Computed values

With HSE06, we obtain for LuAs2O4Cl [P4/mmm, #123] a calculated minimum direct band gap of 2.444 eV.